Simulation summary

1. bare W(110), MoF6 adsorbed on a full inhibitor layer of butanethiol (bound by BuSH → C4H9S* + ½ H2; 6.1 per nm²), less one molecule per cell,, 1.48 nm² cell: optB88-vdW//r2SCAN+rVV10 (remark: not checked against measurements; the inhibitors move aside, over an unknown barrier; the reference layer relaxed to a lower form) molecular E_ads, negative for exothermic adsorption -2.86 eV
2. amorphous HfO2 surface with an OH density of 6.7 nm⁻², tetrakis(dimethylamido)hafnium adsorbed on a full inhibitor layer of butyltrihydroxysilane (bound by Si(nBu)(OH)3 + OH* → SiC4H11O3* + H2O; 4.2 per nm²), less one molecule per cell,, 1.19 nm² cell: r2SCAN+rVV10 (remark: one patch of a glass that a learned potential made; the reference layer relaxed to a lower form) shortest nitrogen–hydrogen distance, from the molecule to an inhibitor 1.84 Å, precursor Hf height above the top non-hydrogen atom of the undisturbed layer 1.4 Å, Q_Bader(adsorbate) 0.06 e
3. bare (111) face of copper, tricarbonyl(trimethylenemethane)ruthenium adsorbed on a full inhibitor layer of HCOOH (bound by HCOOH → CHO2* + ½ H2; 6.7 per nm²), less one molecule per cell,, 1.48 nm² cell, gas at 10 Pa: transition-state theory on optB88-vdW//r2SCAN+rVV10 (remark: not checked against measurements; with estimated vibrations) log10(θ) at adsorption-desorption equilibrium for the intact molecule, 250 °C, reactions ignored -5.9
4. (101) surface of α-cristobalite SiO2 with an areal chlorine density of 4.9 nm⁻², reaction RuO4 → RuO4 (which only trades O with the surface, and is left with no bond to it), 1.63 nm² cell, gas at 10 Pa: transition-state theory on r2SCAN+rVV10 (remark: this method missed its lab check on sticking probabilities; a product has no bond to the surface, and might desorb; other bonds change too; with estimated vibrations) log10 of the site-normalized net reaction rate in s⁻¹ at 150 °C, with competing channels neglected -28.4, log10 of the site-normalized net reaction rate in s⁻¹ at 250 °C, with competing channels neglected -23.0, log10 of the site-normalized net reaction rate in s⁻¹ at 350 °C, with competing channels neglected -19.2, log10 of the site-normalized net reaction rate in s⁻¹ at 450 °C, with competing channels neglected -16.5
5. bare (0001) face of ruthenium, tris(acetylacetonato)ruthenium adsorbed on a full inhibitor layer of aniline (bound by aniline → C6H6N* + ½ H2; 1.9 per nm²), less one molecule per cell,, 1.57 nm² cell: rev-vdW-DF2//r2SCAN+rVV10 (remark: not checked against measurements) molecular E_ads, negative for exothermic adsorption -2.55 eV
6. bare TiN(100), reaction [C4H9S]* + CCTBA → [C4H9S]Co2(CO)5(C6H10)* + CO (CCTBA = dicobalt hexacarbonyl tert-butylacetylene) at a full inhibitor layer of butanethiol (bound by BuSH → C4H9S* + ½ H2; 5.6 per nm²), 1.78 nm² cell: rev-vdW-DF2//r2SCAN+rVV10 (remark: not checked against measurements; from a constrained structure, not a true saddle; the reference layer relaxed to a lower form) saddle-point energy relative to the isolated reactants 6.09 eV
7. wurtzite CoO(0001) with 5.7 bridging OH per nm² (a model of native cobalt oxide), reaction O-H* + Ru(tmm)(CO)3 → O-Ru(CO)3(tmm·H)* (Ru(tmm)(CO)3 = tricarbonyl(trimethylenemethane)ruthenium) at a full inhibitor layer of butylphosphonic acid (bound by BuPO3H2 → PC4H10O3* + H*; 2.8 per nm²), 1.40 nm² cell, gas at 10 Pa: transition-state theory on rev-vdW-DF2//r2SCAN+rVV10 (remark: not checked against measurements; a higher saddle may lie on the way; a surface atom is drawn up, over an unknown barrier; an unconfirmed saddle; other bonds change too; the true top may be higher; this method nearly closes the oxide's gap; with estimated vibrations) activation energy of the reaction from the adsorbed state, from the local Arrhenius slope at 250 °C 0.77 eV, lg(k/s⁻¹) for the reaction starting from the adsorbed state, 250 °C 5.5, log10 of the one-way (forward) rate per site in s⁻¹ at 250 °C, with no reverse reaction -3.9
8. molybdenum (110) surface with an ordered (2×1) oxygen adlayer in three-fold hollows at half-monolayer coverage, reaction C4H9S* → C4H9* + S* at a full inhibitor layer of butanethiol (bound by BuSH → C4H9S* + ½ H2; 5.0 per nm²), 1.82 nm² cell: transition-state theory on r2SCAN+rVV10 (remark: this method missed its lab check on layers' densities and losses; with estimated vibrations) base-10 logarithm of the forward frequency factor in s⁻¹ at 250 °C 13.1, base-10 logarithm of the forward rate constant in s⁻¹ at 250 °C 3.6